DFT results

trigonal calcium beryllium phosphide (CaBe2P2) (space group P-3m1, no. 164), lattice parameters set to CaBe2As2 values by r²SCAN+D3(BJ) → electron effective mass 0.41 m_e
CsO3Cl (space group R3m) by WC → electron effective mass 1.40 m_e
zinc-blende GaAs (space group F-43m, no. 216), +0.75% [110]/[001] shear strain by mBJ → electron effective mass 0.08 m_e [lab value: unstrained GaAs (F-43m): electron mass = 0.067 m_e (bulk)]
trigonal BAlP2 (space group P3m1, no. 156) by DFT-PBEsol (remark: doubtful: the gap is so narrow that the bands may be inverted) → electron effective mass 0.28 m_e
Li2AlGaTe4 (space group I-4) by DFT (LDA) → electron effective mass 0.46 m_e
tetragonal cadmium arsenide (CdAs2) (space group I4_122, no. 98), at 1.5 GPa by r²SCAN+D4 → electron effective mass 0.22 m_e [lab value: CdAs2 (I4122) at ambient pressure: electron mass = 0.2 m_e]
trigonal AlBN2 (space group P3m1, no. 156) by DFT-PBEsol → electron effective mass 0.49 m_e
PbFCl-type SrFCl by AM05 → electron effective mass 0.55 m_e
rhombohedral KO3Br (space group R3m, no. 160), (0001)-plane biaxial strain: +3.6% by GLLB-SC → electron effective mass 0.76 m_e
rhombohedral ZnSiN2 (space group R-3m, no. 166), (0001)-plane biaxial strain: +0.8% by DFT-PBEsol → electron effective mass 0.43 m_e
cubic NaSbF6 (space group Fm-3m, no. 225) by BLYP → electron effective mass 0.85 m_e
cubic calcium chloride (CaCl2) (space group Fm-3m, no. 225) by optB88-vdW → electron effective mass 0.89 m_e
B2NP (space group P3m1) by DFT-PBE → electron effective mass 0.41 m_e
rhombohedral BaTiO3, +1.5% strain applied along the [0001] axis by DFT-PBE → electron effective mass 1.06 m_e [lab value: unstrained BaTiO3 (P4mm): electron mass = 6.5 m_e]
trigonal calcium magnesium antimonide (CaMg2Sb2) (space group P-3m1, no. 164), (0001)-plane biaxial strain: -1.5% by WC → electron effective mass 0.30 m_e
K4ICl3 (space group Pm-3m) by r²SCAN+D4 → electron effective mass 0.42 m_e
hexagonal Li3P (space group P6_3/mmc, no. 194), (11-20)-plane biaxial strain: +0.5% by DFT-PBEsol → electron effective mass 0.29 m_e
tetragonal scandium aluminum nitride (ScAlN2) (space group P4/mmm, no. 123), +3.6% strain applied along the [110] axis by mBJ → electron effective mass 0.39 m_e
layered LiCoO2 (space group R-3m, no. 166), at 5 GPa by DFT-PBE → electron effective mass 1.58 m_e
MgO (space group Fm-3m), -3.6% biaxial strain in the (111) plane, other dimensions held by DFT-PBE → electron effective mass 0.35 m_e
rhombohedral CsICl2 (space group R-3m, no. 166) by TPSS → electron effective mass 1.08 m_e
antifluorite Li2Se, (001)-plane biaxial strain: +1% by DFT-PBEsol → electron effective mass 0.38 m_e
zircon LuVO4 by DFT (LDA) → electron effective mass 1.01 m_e
cubic GaP, at 8 GPa by DFT-PBE → electron effective mass 0.31 m_e [lab value: GaP (F-43m): electron mass = 0.25 m_e (n-type, cyclotron mass, B along [100], pulsed-field cyclotron resonance)]
wurtzite ZnO (space group P63mc), +1.6% biaxial strain in the (0001) plane by WC → electron effective mass 0.15 m_e [lab value: unstrained ZnO (wurtzite, P63mc): electron mass = 0.24 m_e]
cubic BAs (space group F-43m), -3% biaxial strain in the (001) plane by GFN1-xTB (tight binding) → electron effective mass 0.35 m_e
cubic Rb4BrF3 (space group Pm-3m, no. 221) by DFT-PBEsol → electron effective mass 0.46 m_e
tetragonal rubidium nitride (RbN3) (space group P4/mmm, no. 123) by SCAN → electron effective mass 0.63 m_e
sphalerite-type CdTe by DFT-r2SCAN → electron effective mass 0.09 m_e [lab value: electron mass = 0.096 m_e (cubic)]
cubic aluminum antimonide (AlSb) (space group F-43m, no. 216), +0.75% strain applied along the [111] axis by GLLB-SC → electron effective mass 0.35 m_e [lab value: unstrained AlSb (F-43m): electron mass = 0.39 m_e (300 K)]
B1 CaS, at 3 GPa by DFT-PBEsol → electron effective mass 0.38 m_e
delafossite AgInO2 (space group R-3m, no. 166), (0001)-plane biaxial strain: -0.5% by DFT-PBEsol (remark: doubtful: the gap is so narrow that the bands may be inverted) → electron effective mass 0.30 m_e